First-principles data

Calculations on the surface reaction CH3C_ads → CH3_ads + C_ads over Ru(0001) with harmonic transition-state theory on RPBE//rev-vdW-DF2 (remark: a stray imaginary mode, so a lower structure may lie near) yield a log10 of the forward rate constant in s⁻¹ at 200 °C of -3.0, a log10 of the forward rate constant in s⁻¹ at 300 °C of -0.2, a log10 of the forward rate constant in s⁻¹ at 400 °C of 1.8 and a log₁₀(k_−1/s⁻¹), reverse step, per site with θ = 1 for each reacting adsorbate, T = 300 °C of 4.4.
Calculations on the reaction Mo(PF3)3* → Mo(PF3)2* + PF3* on Mo(110) with harmonic transition-state theory on RPBE//rev-vdW-DF2 (remark: the saddle is mainly another motion than the bond's breaking) yield a log10 of the forward rate constant in s⁻¹ at 200 °C of 11.4, a log10 of the forward rate constant in s⁻¹ at 300 °C of 11.7, a log10 of the forward rate constant in s⁻¹ at 400 °C of 11.9 and a log₁₀(k_−1/s⁻¹), reverse step, per site with θ = 1 for each reacting adsorbate, T = 300 °C of 2.5.